r2SCAN+rVV10 gives triclinic C<sub>4</sub>H<sub>13</sub>NO<sub>6</sub>P<sub>2</sub>Zn [P-1, no. 2] a C<sub>45</sub> of 0.6 GPa, a C<sub>46</sub> of -3.2 GPa and a C<sub>56</sub> of -0.9 GPa.